compound	case	method	remark	net Mo loading per cycle at T = 100 °C [atoms/nm²]	net Mo loading per cycle at T = 200 °C [atoms/nm²]	net Mo loading per cycle at T = 300 °C [atoms/nm²]	net Mo loading per cycle at T = 400 °C [atoms/nm²]
thermal-mode ALD Mo on Mo(111) (precursor: MoO₂Cl₂, co-reactant: H₂)	doses: 10 Pa for 2 s then 100 Pa for 10 s, with 5 s purges	a mean-field microkinetic model on RPBE//rev-vdW-DF2 (worse than guessing on published processes)	this model missed its lab check; no growth of Mo; that may be false, as this functional puts deposition too far uphill	0.00	0.00	0.00	-0.0052